DFT results

formula  space group  case  method  remark  result
Ni substituting for one Si atom at a depth of 0.4 Å in Sc-terminated ScSi(010)  -  axes c < a < b  r2SCAN+rVV10 on rescaled rev-vdW-DF2 geometries  the same calculation in rev-vdW-DF2 missed its lab check on pure metals; reference state: run without spin, though it may be magnetic  segregation energy (from the like site 5.4 Å deep, negative if this site is favored) -0.21 eV
a free-standing (111) film of 8 cation layers cut from monoclinic (P21/c) HfO2  -  with 4 H2O taken up on each face per 49 Å² cell  LDA on r2SCAN+rVV10 geometries  not checked against measurements  energy relative to the bulk monoclinic (P21/c) phase and free H2O at 0 K -101.1 meV per cation
dissociation of adsorbed WO2Cl2 into adsorbed WOCl2 and O on W(110)  -  -  harmonic transition-state theory on rev-vdW-DF2  this method missed its lab check on barriers; a pose with a barely broken bond is lower; the saddle has no imaginary mode on a rigid slab; it probably has a faster way to split; further bonds break past the saddle  log10 of the forward rate constant in s⁻¹ (200 °C) 10.1; log10 of the forward rate constant in s⁻¹ (300 °C) 10.6; log10 of the forward rate constant in s⁻¹ (400 °C) 11.0
rhombohedral MoB2  -  -  RPBE//rev-vdW-DF2  not checked against measurements  harmonic enthalpy of formation at 298 K -0.448 eV/atom
O-covered Mo(110) (0.50 ML, threefold sites, 2×1)  -  surface O atom (bonded to 3 Mo, and to Al of the adsorbate; 0.2 Å above the adsorbate-free surface's top heavy atom; one of 2 alike) beside reacted AlMe2Cl (split into CH3AlCl (on Mo and O) and CH3 (on Mo)), at a coverage of 0.89/nm²  r2SCAN on r2SCAN+rVV10 geometries  other products may be lower  Bader charge of O (ground state) -1.35 e; Bader charge of O (with the core hole, counting its charge) -0.88 e
1-methoxy-2-methyl-2-propanol adsorbed on α-cristobalite SiO2(101) with 4.9 single silanols per nm²  -  molecularly adsorbed at 0.61 per nm²  r2SCAN+rVV10  this method missed its lab check  adsorption energy (negative if bound) -1.11 eV
bare CoSi2(111), ending in a Si-Co-Si trilayer  -  F atom (bonded to Si of the surface; one of 3 alike) of reacted NF3 (split into N (on Co and Si) and 3 × F (on Si)), coverage 0.91 per nm²  RPBE ΔSCF on r2SCAN+rVV10 geometries  its lab check passed, but had no case like this; other products may be lower  core-level F 1s binding energy (from the Fermi level, calibrated to one measured line) 684.80 eV
Al(N(CH3)2)Cp adsorbed on Al-terminated RuAl(100)  -  -  r2SCAN+rVV10//rev-vdW-DF2  the same calculation in rev-vdW-DF2 missed its lab check  formation energy (against Al(s), CH4(g), NH3(g) and H2(g)) 6.77 eV
NaCl-type MgO with 2 Be substituted for Mg per 16 formula units  -  lowest arrangement found, stress-free, space group Cc  r2SCAN+rVV10  not checked against measurements  mean bond length of Mg 2.084 Å; shortest bond of Mg 1.977 Å; effective coordination number of Mg 5.9; largest displacement of Mg from its ideal site 0.13 Å; mean bond length of Be 1.623 Å; shortest bond of Be 1.580 Å
NH2- and NH-covered beta-phase Si3N4(0001) (6.0 and 6.0 per nm², respectively)  -  surface N atom (bonded to 2 H and Si, and to Zn of the adsorbate; level with the adsorbate-free surface's top heavy atom) beside intact adsorbed ZnMe2, at a coverage of 0.67/nm²  PBEsol ΔSCF on r2SCAN+rVV10 geometries  its lab check passed, but had no case like this  core-level N 1s binding energy (from the vacuum level of the adsorbate-free surface, calibrated to one measured line) 402.45 eV; core-level N 1s binding-energy shift (relative to the substrate's own line) 1.89 eV
(010)-oriented NiSi with a bare surface (Pnma axes, b shorter than a and c)  -  etch step NF3(g) → F (on 1 Si) + NF2 (on 1 Si) (NF3 breaking its N-F bond), simulation cell with a 1.13 nm² cross-section parallel to the surface  r2SCAN+rVV10  not checked against measurements; the surface is metastable, as it has a lower form  activation barrier (from the adsorbed state) 0.16 eV; transition-state energy (relative to the separated reactants) -0.29 eV; reverse barrier 4.40 eV; overall barrier (largest rise from any state to a later one) 0.16 eV
wurtzite-type AlN with yttrium on 16.7% of the cation sites, segregated to every second (0001) plane  -  σ = 0, Al40Y8N48 supercell, monodomain  r2SCAN+rVV10  -  clamped-ion piezoelectric constant e33 -0.49 C/m²; internal-strain part of the piezoelectric constant e33 2.08 C/m²; clamped-ion elastic constant C33 411 GPa
one Y atom on free-standing monolayer h-BN with a four-atom hole (one B and its three neighbours)  -  at the transition state for passing through  r2SCAN+rVV10  -  deformation energy of the sheet 0.51 eV
amorphous multicomponent oxide with In, Ga and Zn cations in a mole ratio of 5:1:3  -  In atom (bonded to 5 O at 2.11 to 2.22 Å), pristine structure from quench run 1  r2SCAN with semicore states  such values missed their lab check, which had only other elements; a learned potential made the glass  quadrupole coupling C_Q of ¹¹⁵In 193 MHz
Si on C's site near the interface of SiO2 on the polar faces of 4H-SiC  -  1.1 Å into the 4H-SiC from interface 1, the Si face, (0001), of 4H-SiC against SiO2, at a site bonded to 4 Si  HISS  one site in one model; the same calculation in HSE06 missed its lab check  effective correlation energy U (charge +1) 0.20 eV
2H-WSe2  P63/mmc  Na on W's site  DD-RSH-CAM  -  highest stable charge 0.00 e; lowest stable charge -2 e
pair of bare Mo(110) and, as its reference, amorphous SiO2 with 4.1 OH/nm²  -  initial uptake of MoOCl4 after the inhibitor butanal (100 Pa; a full layer wherever it stays), under 10 Pa of precursor  transition-state theory on r2SCAN+rVV10 (no better than guessing on published processes)  this method missed its lab check on sticking probabilities; first steps on ideal surfaces, not a film's selectivity; one patch of a glass that a learned potential made; the slab has a lower form; this approach missed its lab check on selectivity; uptake on Mo(110) is rough  log10 of the uptake rate on Mo(110) over that on SiO2 (250 °C) 1.2
amorphous ZrO2 on amorphous Al2O3  -  Al atom (bonded to 3 O at 1.82 to 1.98 Å and 1 Al at 2.77 Å; 1.4 Å from the defect's centre; 2.9 Å into the amorphous Al2O3 from the interface) at an O vacancy (charge 0; 3.1 Å into the amorphous Al2O3 from the interface) in a stack  r2SCAN ΔSCF on HSE06 geometries  atoms' shifts narrowly missed their lab check; one small model of the interface; includes a wider rearrangement of the stack; the frozen core made Al's shifts 12% off in test molecules  core-level Al 2p binding-energy shift (relative to the same atom without the defect) -0.92 eV
hydroxylated monoclinic ZrO2(-111), with 4.5 bridging OH per nm²  -  C atom (bonded to O and 2 C, and to O of the surface) of intact adsorbed acetylacetone (enol), coverage 0.75 per nm²  r2SCAN ΔSCF on r2SCAN+rVV10 geometries  its lab check passed, but had no case like this; at best metastable, as a reacted form is lower; a bond of the surface opens  core-level C 1s binding energy (from the vacuum level of the adsorbate-free surface, calibrated to one measured line) 292.89 eV
GaN(0001), with three Cl for every four top Ga atoms  -  etch step *GaCl + HCl(g) → *GaCl-Cl + H (on 1 N) (HCl splitting its H-Cl bond), site with one N atom initially bonded to four Ga atoms (1.93, 1.94, 1.95, 1.98 Å), 1.05 nm² surface cell  RPBE//r2SCAN+rVV10  not checked against measurements; the polar slab has an unscreened field  adsorption energy before reaction (negative if bound) 0.05 eV; reaction energy (from the separated reactants to the product) 2.03 eV
the gas-phase ion-pair formation e⁻ + WCl3(NH2) → WCl2(NH2)⁺ + Cl⁻ + e⁻  -  -  B2GP-PLYP-D3(BJ)//ωB97X-D3(BJ)  not checked against measurements; a ground state's spin is unsure  thermochemical threshold energy at 0 K 7.90 eV
gamma-TiAl  -  -  r2SCAN + Boltzmann transport  this method missed its lab check  phonon-limited resistivity at 673 K (along a) 34.6 μΩ cm; phonon-limited resistivity at 673 K (along c) 61.1 μΩ cm; phonon-limited resistivity at 673 K (averaged over directions) 40.5 μΩ cm
gas-phase ion-pair process e⁻ + Al(CF3)2 → Al(CF3)⁺ + CF3⁻ + e⁻  -  -  PBE0-D3(BJ)//ωB97X-D3(BJ)  not checked against measurements  thermochemical threshold energy at 0 K 8.62 eV
bare (110) face of InP  -  reaction PH2C(CH3)3(g) → PHC(CH3)3* + H* (dissociative adsorption; PHC(CH3)3 goes to the In atom and H to the P atom) at two bonded surface atoms (bare In and bare P), calculated in a cell of 1.47 square nanometers  rev-vdW-DF2//r2SCAN+rVV10  r2SCAN+rVV10 missed its lab check on barriers  activation barrier (from the adsorbed state) 1.27 eV; transition-state energy (relative to the separated reactants) 0.23 eV; reverse barrier 1.04 eV
Ruddlesden-Popper Sr3Ti2O7 with 1 La_Sr + 1 Al_Ti in a supercell of 2 formula units  -  lowest arrangement found, stress-free, space group Amm2, the ideal Ruddlesden-Popper cell's axes a ≤ b, single domain at 0 K and fixed strain  r2SCAN+rVV10 with PBEsol's Born charges and ε∞  this method missed its lab check; functionals disagree on whether it's polar  lowest principal static permittivity 29.3; middle principal static permittivity 57.5; highest principal static permittivity 57.9
gas-phase dissociative electron attachment e⁻ + Se(NMe2)(OH) → Se(OH)⁻ + NMe2  -  -  CCSD(T)//ωB97X-D3(BJ)  not checked against measurements  thermochemical threshold energy at 0 K 0.54 eV
methyl-terminated OSG (SiCOH) with Me/Si ≈ 0.67 (Si27C18O45H54 cell)  -  reaction Si-O + H2S → Si-SH + H-O of one molecule with one Si-O bond, r(Si–O) = 1.64 Å, θ(Si–O–Si) = 134°, one bond selected for low E_product, attacked Si CN = 3 (O) + 1 (C), leaving O CN = 2 (Si)  r2SCAN+rVV10  the glass is a bond-switching model; includes a lasting rearrangement of the glass  zero-point correction to the energy of the molecule beside the bond before it reacts (relative to the free gas and the empty glass) 0.04 eV; zero-point correction to the reaction energy (from the free gas and the empty glass) 0.12 eV
decomposition of surface-bound Ta(CH2)(CH3) to surface-bound Ta(CH3) and CH2 on silicon-terminated TaSi2(10-12)  -  -  rev-vdW-DF2  this method missed its lab check  activation barrier from the adsorbed reactant 0.97 eV
GaAs(110), with one OH on each top Ga and one H on each top As  -  etch step *Ga + *OH + HF(g) + HF(g) → *Ga-F + HF(g) + H2O(g) (HF turning OH into H2O, with a second HF as the proton's relay), simulation cell with a 1.35 nm² cross-section parallel to the surface  ωB97M-V//r2SCAN+rVV10  not checked against measurements; the surface is metastable, as it has a lower form  co-adsorption energy of both molecules before reaction (negative if bound) -1.29 eV; reaction energy (from the separated reactants to the separated products) -0.38 eV; reaction energy (from the separated reactants to the adsorbed products, before desorption) -1.46 eV; desorption energy of both gaseous products 1.08 eV
reaction NiCp(NO)(g) + 2 SiH3Cl(g) → NiSi2(s) + 5/2 C2H2(g) + 2 H2(g) + NO(g) + 2 HCl(g)  -  -  rev-vdW-DF2  this method missed its lab check, putting depositions too far uphill  electronic reaction energy 6.36 eV; reaction free energy with each gas at 1 bar (200 °C) 3.03 eV; reaction free energy with each gas at 1 bar (300 °C) 2.41 eV; reaction free energy with each gas at 1 bar (400 °C) 1.79 eV
InGaZnO4  P2/m  interstitial H next to interstitial O, with its cations ordered, in its lowest form at each charge  HSE06  the pair may not be bound; not checked against measurements  transition level above valence band (+2/+1) 0.53 eV; pressure coefficient of the transition level's height above the valence band (+2/+1) -45 meV/GPa; pressure coefficient of the transition level's depth below the conduction band (+2/+1) 68 meV/GPa
isolated neutral O–Cr atom pair  -  energies in the center-of-mass system, collision at zero impact parameter, lowest state found  scalar-relativistic ωB97M-V  not checked against measurements  distance of closest approach (at 1 eV) 1.235 Å; distance of closest approach (at 3 eV) 1.188 Å; distance of closest approach (at 10 eV) 1.083 Å; distance of closest approach (at 30 eV) 0.925 Å; distance of closest approach (at 100 eV) 0.724 Å; distance of closest approach (at 300 eV) 0.553 Å